Computed values

Task: estimate the WC result for La2FeAlO6 (P4/mmm) (remark: doubtful).
Answer: largest atomic spin magnetic moment 2.228 μ_B

Q: What does DFT-LDA give for Li7Mn4RhO12 (C2)?
A: The largest atomic spin magnetic moment is 3.401 μ_B.

Q: What does r²SCAN give for Mg3Mn2O7 (Cmc2_1)?
A: The largest atomic spin magnetic moment is 2.900 μ_B.

Task: estimate the GGA-PBE result for Fe3NiAs2 (Pmc2_1).
Answer: largest atomic spin magnetic moment 2.310 μ_B

Task: estimate the HSE result for Bi2FeAlO6 (R3) (+2.4% uniaxial strain along [1-100]) (remark: not the ground state).
Answer: largest atomic spin magnetic moment 4.187 μ_B

Task: estimate the GGA-PBEsol result for Mg4MoN4 (P-43m) (remark: doubtful).
Answer: largest atomic spin magnetic moment 1.056 μ_B

Q: What does SCAN give for nickel oxide (R-3m)?
A: The largest atomic spin magnetic moment is 1.569 μ_B.
In experiments on it, the ordered moment is 2 μB (rhombohedral, for Ni, neutron diffraction).

Task: estimate the LDA+U result for EuMg2Sb2 (P-3m1) (at 6 gigapascals).
Answer: largest atomic spin magnetic moment 6.750 μ_B